| Crystal | Space group | Case | Method | Energy quantum of the softest of the three localised oxygen vibrations with the host held fixed [meV] | O LVM energy (middle of 3 modes, fixed host) [meV] | Energy of the highest of the three local vibrational modes of O in a frozen host lattice [meV] |
|---|---|---|---|---|---|---|
| NbN | P-6m2 | O trapped at a vacancy of Nb, O next to 2 Nb and 4 N | DFT (r2SCAN) | 49 | 71 | 88 |
| dimolybdenum carbide | No. 60 | O_i defect, most stable site, O next to 4 Mo, host C displaced off the lattice sites | DFT (r2SCAN) | 70 | 71 | 88 |